Calculated properties

Calculations on PdAg2(001) in Pnma (18.1 Å thick film) with EAM (force field) yield an E_surf of 1.15 J/m2.